Calculated properties

HfNiSi (space group Pnma, No. 62) / r2SCAN / cell volume per atom 14 Å³/atom
MoS2 (0001) (P6_3/mmc) on a LaAlO3 (0001) (R-3c) substrate / r2SCAN+rVV10 with HSE06 band edges / Ev(MoS2) - Ev(LaAlO3) 1.55 eV / Ec(MoS2) - Ec(LaAlO3) -2.25 eV
NaI (110) (Fm-3m)/Zn2SnO4 (100) (Imma) [spinel (110)] junction / r2SCAN+rVV10 / work of separation 1.03 J/m^2 / shortest interfacial contact distance 2.29 Å / interface dipole potential step ΔV -0.293 eV
Pt (111) (Fm-3m) contact to RhF3 (01-12) (R-3c) / r2SCAN+rVV10 with HSE06 band edges (remark: this method failed a lab check: a barrier's change between two metals on one substrate) / n-type Schottky barrier 1.52 eV / p-type Schottky barrier 1.68 eV
YF3 (010) (Pnma)/MgF2 (110) (P4_2/mnm) junction / r2SCAN+rVV10 / work of separation 0.803 J/m^2 / shortest interfacial contact distance 1.90 Å / interface dipole potential step ΔV -0.816 eV
GaN (11-20) (P6_3mc)/CuBSe2 (101) (I-42d) junction / r2SCAN+rVV10 / work of separation 1.17 J/m^2 / shortest interfacial contact distance 1.94 Å / interface dipole potential step ΔV -0.187 eV
Fm-3m Cu(100) on Im-3 CoSb3(110) / r2SCAN+rVV10 with HSE06 band edges (remark: this method failed a lab check: a barrier's change between two metals on one substrate) / n-type Schottky barrier 0.694 eV / p-type Schottky barrier 0.0996 eV
NaCl (100) (Fm-3m) on a KI (110) (Fm-3m) substrate, fit 2 / r2SCAN+rVV10 with HSE06 band edges / Ev(NaCl) - Ev(KI) -1.45 eV / Ec(NaCl) - Ec(KI) 0.523 eV
P21/m TiS3(10-1) on P21/m HfSe3(001) / r2SCAN+rVV10 with HSE06 band edges / Ev(TiS3) - Ev(HfSe3) 0.0675 eV / Ec(TiS3) - Ec(HfSe3) 0.327 eV
ZrO2 (101) (P4_2/nmc)/Bi2Se3 (0001) (R-3m) junction / r2SCAN+rVV10 / work of separation 0.302 J/m^2 / shortest interfacial contact distance 3.10 Å / interface dipole potential step ΔV 0.143 eV
CdCl2 (0001) (R-3m) on a K3P (10-10) (P6_3/mmc) substrate / r2SCAN+rVV10 with HSE06 band edges / Ev(CdCl2) - Ev(K3P) -4.39 eV / Ec(CdCl2) - Ec(K3P) -0.398 eV
Fm-3m NdSe(100) on R-3m CuCrO2(1-102) / r2SCAN+rVV10 with HSE06 band edges (remark: this method failed a lab check: a barrier's change between two metals on one substrate; 4f levels left out) / n-type Schottky barrier 1.03 eV / p-type Schottky barrier 2.23 eV
HfO2 (001) (P4_2/nmc) on an Al2O3 (100) (C2/m) substrate / r2SCAN+rVV10 with HSE06 band edges / Ev(HfO2) - Ev(Al2O3) -1.25 eV / Ec(HfO2) - Ec(Al2O3) -1.59 eV
SrMg (110) (Pm-3m) contact to SrF2 (110) (Fm-3m) / r2SCAN+rVV10 with HSE06 band edges (remark: this method failed a lab check: a barrier's change between two metals on one substrate) / n-type Schottky barrier 1.26 eV / p-type Schottky barrier 7.81 eV
AcH2 (111) (Fm-3m)/MgO (100) (Fm-3m) junction / r2SCAN+rVV10 / shortest interfacial contact distance 2.12 Å / interface dipole potential step ΔV 0.407 eV
TaO2 (100) (P4_2/mnm)/CuAlTe2 (110) (I-42d) junction / r2SCAN+rVV10 (remark: this method failed a lab check: work of separation) / work of separation 0.871 J/m^2
P4/nmm SnO(001) on P3121 Se(10-10) / r2SCAN+rVV10 / work of separation 0.230 J/m^2 / shortest interfacial contact distance 3.35 Å / interface dipole potential step ΔV -0.125 eV
Cmcm BaPd(010) on P63/mmc NiSb(10-10) / r2SCAN+rVV10 / work of separation 1.60 J/m^2 / shortest interfacial contact distance 2.62 Å / ΔΦ (BaPd relative to NiSb) -2.66 eV
GaAsSb (Sb fraction 0.5)/InAlAs (In fraction 0.25) heterojunction on a (001) In0.25Ga0.75As substrate / HSE06 + spin-orbit coupling / Ec(In0.25Al0.75As) - Ec(GaAs0.5Sb0.5) 0.183 eV / Ev(GaAs0.5Sb0.5) - Ev(In0.25Al0.75As) 0.925 eV / calculated energy gap of GaAs0.5Sb0.5 0.824 eV / calculated energy gap of In0.25Al0.75As 1.93 eV
Ti5Se4 (100) (I4/m)/ZnSb2O6 (101) (P4_2/mnm) junction / r2SCAN+rVV10 (remark: this method failed a lab check: work of separation) / work of separation 2.58 J/m^2
Fm-3m YH2(110) on Pnma Sb2S3(101) / r2SCAN+rVV10 (remark: this method failed a lab check: work of separation) / work of separation 1.92 J/m^2
P4/nmm CaHBr(001) on Fm-3m PbS(100) / r2SCAN+rVV10 with HSE06 band edges / Ev(CaHBr) - Ev(PbS) -2.92 eV / Ec(CaHBr) - Ec(PbS) 1.79 eV
Au (110) (Fm-3m)/PbF2 (110) (Fm-3m) junction, fit 4 / r2SCAN+rVV10 / shortest interfacial contact distance 2.49 Å / interface dipole potential step ΔV 0.773 eV
LaScO3/SrSnO3 heterojunction on a (001) GdScO3 substrate / a dielectric-dependent hybrid + spin-orbit coupling (remark: this method failed a lab check: barrier for electrons) / Ec(SrSnO3) - Ec(LaScO3) -2.54 eV